DFT results

A surface Zn atom (bonded to 2 O and 2 F, and to O of the adsorbate; 2.6 Å below the adsorbate-free surface's top heavy atom) beside reacted hexafluoroacetylacetone (enol) (split into C5HF6O2 (on Zn) and H (on O)) on fluorinated wurtzite-phase ZnO(10-10) carrying 11.9 F/nm² (adsorbed at a surface density of 0.75 × 10¹⁴ per cm²) was studied in r2SCAN ΔSCF on r2SCAN+rVV10 geometries (remark: its lab check passed, but had no case like this; the surface is metastable, as it has a lower form; its calibration, in a metal, may not carry over; other products may be lower), where its core-level Zn 2p3/2 binding energy (from the vacuum level of the adsorbate-free surface, calibrated to one measured line) equals 1028.66 eV.